First-principles data

compound & symmetry & theory & result \\
\hline
K3Mn2Br5Cl2 & I4/mmm, no. 139 & hybrid DFT (HSE06) & sizes of the largest moments within atomic spheres (Mn) 4.40 μB \\
FeNi6Zn2 & P-62m & DFT (r2SCAN) & energy of formation -0.05 eV/atom \\
manganese arsenide Mn3As & Cmcm, no. 63 & DFT (r2SCAN) & states at the Fermi level 0.57 per eV per atom \\
calcium yttrium silver telluride CaYAgTe3 & C2/m, no. 12 & r²SCAN+SOC & valence spin splitting 0.00 meV; valence spin splitting coefficient α 0.00 eV Å; conduction spin splitting 0.00 meV; conduction spin splitting coefficient α 0.00 eV Å \\
Sr-In-Al compound Sr3In4Al2 & Cm, no. 8 & DFT (r2SCAN) & states at the Fermi level per eV per atom of its element (Sr 4d) 0.25; states at the Fermi level per eV per atom of its element (In 5s) 0.051; states at the Fermi level per eV per atom of its element (In 5p) 0.18; states at the Fermi level per eV per atom of its element (Al 3p) 0.20 \\
titanium tantalum phosphide TiTa2P & Cmcm, no. 63 & DFT (r2SCAN) & resistivity times mean free path along worst axis 17.4 ×10⁻¹⁶ Ω m² \\
GdSbO4 & P21/c, no. 14 & DFT (r2SCAN) & electron density of states mass 0.54 m_e; effective density of conduction states at 300 K 9.9e+18 per cm³; distance to the next conduction band of its spin 1.54 eV; hole mass 11 m_e; hole density of states mass 13 m_e; effective density of valence states at 300 K 1.2e+21 per cm³ \\
Co-Ni-Pt compound CoNiPt2 & Pmmm, no. 47 & DFT (r2SCAN) & quadrupole coupling size (Ni) 12.2 MHz; highest NQR line (Ni) 6.11 MHz \\
Y-Mg-Ir compound Y2MgIr & P4/mmm, no. 123 & DFT (r2SCAN) & states at the Fermi level per eV per atom of its element (Y 4d) 0.66; states at the Fermi level per eV per atom of its element (Ir 5d) 0.63 \\
SnH2F4 & Cc, no. 9 & r²SCAN+rVV10 & electron mass within layers 1.6 m_e; electron density of states mass 3.4 m_e; effective density of conduction states at 300 K 1.6e+20 per cm³; distance to the next conduction band 0.08 eV; hole mass 3.9 m_e; hole mass within layers 3.3 m_e \\
Te3Se & Pmmn & r²SCAN+rVV10 & states at Fermi level with spin-orbit coupling 0.31 per eV per atom \\
C15H15Cl2N3O4 & P-1 & r²SCAN+rVV10 & mean electron mass 5.90 m_e \\
Ba-Ag-In compound Ba2AgIn & P21/m, no. 11 & DFT (r2SCAN) & states at the Fermi level per eV per atom of its element (Ba 5d) 0.29; states at the Fermi level per eV per atom of its element (Ag 4d) 0.010; states at the Fermi level per eV per atom of its element (In 5s) 0.016; states at the Fermi level per eV per atom of its element (In 5p) 0.23 \\
potassium actinium rhodium oxide K2Ac2RhO7 & R-3c, no. 167 & DFT (r2SCAN) & mean Bader basin volume (K) 18.2 Å³; mean Bader basin volume (Rh) 9.3 Å³; mean Bader basin volume (Ac) 20.8 Å³; mean Bader basin volume (O) 14.2 Å³ \\
Rb2Mn(SO4)F3 & P21/c, no. 14 & r²SCAN+U & mean Bader basin volume (Rb) 26.6 Å³; mean Bader basin volume (Mn) 7.7 Å³; mean Bader basin volume (S) 3.6 Å³; mean Bader basin volume (O) 17.0 Å³; mean Bader basin volume (F) 15.4 Å³ \\
lanthanum magnesium aluminum oxide La3MgAl2O9 & P-3m1, no. 164 & DFT (r2SCAN) & computed whole band gap of the insulating spin 4.06 eV \\